Computed values

| formula | space group | system | theory | result |
|---|---|---|---|---|
| ditantalum silicide | I4/mcm | - | r2SCAN | bulk modulus B$_{0}$ 229 GPa |
| K$_{2}$CuV$_{2}$O$_{8}$ | P2$_{1}$2$_{1}$2 | - | r2SCAN+U | formation energy -1.9 eV/atom |
| Mg3Pt17Ga4 | I4/mmm | (118) surface | r2SCAN | work function φ 4.9 eV |
| Tc$_{33}$Ni$_{9}$Pd$_{22}$ | P$\bar{6}$m2 | - | r2SCAN | modulus of rigidity (G) 102 GPa; Young's modulus 270 GPa |
| chromium(III) tetraphosphate(11$\bar{1}$) surface | P2$_{1}$/c | - | r2SCAN+U | surface energy σ 0.8 J/m² |
| CaPb$_{2}$MgTe$_{2}$O$_{12}$ | Cmm2 | - | r2SCAN+rVV10 | bulk modulus B$_{0}$ 149 GPa |
| Ca5CdWO6F6 | No. 1 | - | r2SCAN | crystallographic density D$_{x}$ 4.55 g/cm3; energy above the lowest-energy combination of other phases 59 meV atom⁻¹; cohesive energy 5.54 eV/atom |
| lutetium scandate | Ibca | - | a search for hops corrected in HSE06 (with a learned potential, which alone relaxed some or all structures) | E$_{m}$ (Cu_i, lowest-barrier path, HSE06) 0.38 eV |
| alpha-sodium disulfide(11$\bar{2}$2) surface | - | - | r2SCAN+rVV10 | surface energy σ 0.5 J/m² |
| CdZn3O4 | Cmcm | (110) surface | r2SCAN | surface energy σ 0.7 J/m² |
| CrTiO$_{3}$ | P$\bar{1}$ | - | r2SCAN+U | computed band gap 1.0 eV |
| Fe$_{4}$Co$_{5}$(110) surface | I4/mmm | - | r2SCAN | surface energy σ 2.5 J/m² |